DFT results

- fluorinated monoclinic HfO2(-111) at a coverage of 18.3 F nm⁻², one impact of a neutral 25 eV Ar atom, incident at 30° from the normal, on a line that passes 1.02 Å from F 1.2 Å above the top and 1.97 Å from F 1.0 Å above the top, slab at 0 K: r2SCAN molecular dynamics (remark: not checked against measurements; one trajectory, not a mean) substrate broken-bond count (final state) 0.00